Computed values

the gas-phase dissociative electron attachment e⁻ + GaMe2(SiCl3) → GaMe(SiCl3) + CH3⁻ / CCSD(T)//ωB97X-D3(BJ) (remark: not checked against measurements) / 0 K thermochemical limit for the reaction 3.15 eV